Simulation summary

Ag2SiSe3 (P21/c), (010) surface, 10.3 Å film | DFT (r2SCAN) | VBM depth below vacuum: 5.63 eV